ordered Ba0.75Ca0.25Br2 (Pm-3m, no. 221) by DFT-PBE => mass density 4.078 g/cm³, average nearest-neighbor distance ⟨dNN⟩ 3.228 angstrom, unit cell dimension a 7.631 angstrom, average distance from the Br site to its 10 nearest neighbors 3.612 angstrom
Cd1 In1 S4 Sb1 (I-4, no. 82) by DFT-PBEsol => mass density 4.311 g/cm³, average nearest-neighbor distance ⟨dNN⟩ 2.511 angstrom, unit cell dimension a 5.624 angstrom, cell length c 11.62 angstrom, average distance from the In site to its 4 nearest neighbors 2.476 angstrom
La1 Li1 O1 S1 (P4/nmm, no. 129) by DFT-PBE => mass density 4.527 g/cm³, average nearest-neighbor distance ⟨dNN⟩ 2.414 angstrom, unit cell dimension a 4.024 angstrom, cell length c 8.785 angstrom, average distance from the Li site to its 8 nearest neighbors 2.652 angstrom
Al1 Co1 Pt1 Ti1 (P4mm, no. 99) by DFT-PBEsol => mass density 10.09 g/cm³, average nearest-neighbor distance ⟨dNN⟩ 2.570 angstrom, unit cell dimension a 3.100 angstrom, cell length c 5.632 angstrom, average distance from the Pt site to its 14 nearest neighbors 2.803 angstrom
Lu2Ni2In (P4/mbm) by DFT-PBE => mass density 10.11 g/cm³, average nearest-neighbor distance ⟨dNN⟩ 2.707 angstrom, unit cell dimension a 7.376 angstrom, cell length c 3.514 angstrom, average distance from the Lu site to its 6 nearest neighbors 2.803 angstrom
GaB7N6P2 (Cm) by PBE+D3(BJ) => mass density 2.841 g/cm³, average nearest-neighbor distance ⟨dNN⟩ 1.542 angstrom, unit cell dimension a 28.01 angstrom, unit-cell parameter b 2.630 angstrom, cell length c 4.632 angstrom, conventional unit-cell parameter β 93.43 deg
Ag1 F2 H1 (R-3m, no. 166) by DFT-PBEsol => mass density 4.412 g/cm³, average nearest-neighbor distance ⟨dNN⟩ 1.470 angstrom, unit cell dimension a 3.692 angstrom, cell length c 14.05 angstrom, average distance from the Ag site to its 6 nearest neighbors 2.444 angstrom
Ag1 Au1 In2 (Cmmm, no. 65) by DFT (LDA) => mass density 11.03 g/cm³, average nearest-neighbor distance ⟨dNN⟩ 2.770 angstrom, unit cell dimension a 2.988 angstrom, unit-cell parameter b 5.762 angstrom, cell length c 9.345 angstrom, average distance from the Au site to its 10 nearest neighbors 3.003 angstrom
Au1 La2 Si4 Ti3 (P-4m2, no. 115) by DFT (LDA) => mass density 6.498 g/cm³, average nearest-neighbor distance ⟨dNN⟩ 2.640 angstrom, unit cell dimension a 4.108 angstrom, cell length c 11.06 angstrom, average distance from the Ti site to its 4 nearest neighbors 2.571 angstrom
CdF2 (P42/mnm) by PBE+D3(BJ) => mass density 5.309 g/cm³, unit cell dimension a 5.144 angstrom [lab value: CdF2 (Fm-3m): density 6.382 g/cm³ (293 K, given as specific gravity)]
Ga4SbAs3 (P-43m), +3% uniaxial strain along [110] by DFT-PBEsol => mass density 5.301 g/cm³, average nearest-neighbor distance ⟨dNN⟩ 2.490 angstrom, min. Ga–1NN distance 2.476 angstrom, maximum first-shell bond length around gallium 2.611 angstrom, mean strain normal to the load axis -0.713 %
ordered W0.25Mo0.75Se2 (Pmm2, no. 25) by r2SCAN+rVV10 => mass density 7.362 g/cm³, average nearest-neighbor distance ⟨dNN⟩ 2.531 angstrom, unit cell dimension a 3.309 angstrom, unit-cell parameter b 13.13 angstrom, cell length c 5.731 angstrom, average distance from the Se site to its 3 nearest neighbors 2.532 angstrom
Cu1 Ni1 Pt1 (F-43m, no. 216) by DFT-PBEsol => mass density 12.37 g/cm³, average nearest-neighbor distance ⟨dNN⟩ 2.401 angstrom, unit cell dimension a 5.544 angstrom, average distance from the Ni site to its 4 nearest neighbors 2.401 angstrom
AlYO3 (P3m1) by DFT-PBE => mass density 4.310 g/cm³, average nearest-neighbor distance ⟨dNN⟩ 1.959 angstrom, unit cell dimension a 3.326 angstrom, cell length c 6.591 angstrom, average distance from the Al site to its 7 nearest neighbors 2.438 angstrom [lab value: AlYO3 (perovskite, Pnma): density 5.35 g/cm³ (from unit-cell volume)]
S2 Se8 Sn4 Ti1 (P3m1, no. 156) by rev-vdW-DF2 => mass density 5.429 g/cm³, average nearest-neighbor distance ⟨dNN⟩ 2.671 angstrom, unit cell dimension a 3.774 angstrom, cell length c 30.21 angstrom, average distance from the Ti site to its 6 nearest neighbors 2.564 angstrom
Pb1 Se2 Te2 Zn3 (Pm, no. 6) by DFT-r2SCAN => mass density 5.872 g/cm³, average nearest-neighbor distance ⟨dNN⟩ 2.582 angstrom, unit cell dimension a 5.999 angstrom, unit-cell parameter b 4.207 angstrom, cell length c 9.190 angstrom, conventional unit-cell parameter β 95.31 deg
ordered Mg0.75Zn0.25O (P-3m1, no. 164), P-3m1 ordering, 50% unlike pairs by DFT-PBE => mass density 3.664 g/cm³, average nearest-neighbor distance ⟨dNN⟩ 2.030 angstrom, unit cell dimension a 3.515 angstrom, cell length c 17.13 angstrom
Au1 S2 Sb1 (P4mm, no. 99) by PBE+D3(BJ) => mass density 7.400 g/cm³, average nearest-neighbor distance ⟨dNN⟩ 2.517 angstrom, unit cell dimension a 4.896 angstrom, cell length c 3.584 angstrom, average distance from the S site to its 2 nearest neighbors 2.456 angstrom
Hf2 N4 Si1 (Cc, no. 9) by DFT-PBEsol => mass density 9.136 g/cm³, average nearest-neighbor distance ⟨dNN⟩ 1.870 angstrom, unit cell dimension a 6.650 angstrom, unit-cell parameter b 10.37 angstrom, cell length c 5.691 angstrom, conventional unit-cell parameter β 125.2 deg
1T-HfSe2 by PBE+D3(BJ) => mass density 7.696 g/cm³, average nearest-neighbor distance ⟨dNN⟩ 2.666 angstrom, unit cell dimension a 3.713 angstrom, cell length c 6.081 angstrom, average distance from the Hf site to its 6 nearest neighbors 2.666 angstrom [lab value: density 7.46 g/cm³, a = 3.748, c = 6.159 Å (octahedral coordination)]
Mn1 Ni6 Pt1 (P4/mmm, no. 123) by DFT-PBEsol => mass density 11.12 g/cm³, average nearest-neighbor distance ⟨dNN⟩ 2.486 angstrom, unit cell dimension a 3.554 angstrom, cell length c 7.118 angstrom, average distance from the Pt site to its 12 nearest neighbors 2.540 angstrom
Al1 N3 Sc2 (P-3m1, no. 164) by DFT-PBEsol => mass density 3.620 g/cm³, average nearest-neighbor distance ⟨dNN⟩ 2.031 angstrom, unit cell dimension a 3.614 angstrom, cell length c 12.89 angstrom, average distance from the Sc site to its 4 nearest neighbors 2.111 angstrom
C2 Hf1 Si1 (R3m, no. 160) by DFT-PBEsol => mass density 7.384 g/cm³, average nearest-neighbor distance ⟨dNN⟩ 1.964 angstrom, unit cell dimension a 3.281 angstrom, average distance from the Hf site to its 4 nearest neighbors 2.121 angstrom
O4 Ti1 V1 (Imm2, no. 44) by DFT-PBE => mass density 3.950 g/cm³, average nearest-neighbor distance ⟨dNN⟩ 1.915 angstrom, unit cell dimension a 3.703 angstrom, unit-cell parameter b 3.835 angstrom, cell length c 9.637 angstrom, minimum nearest-neighbour distance for V 1.893 angstrom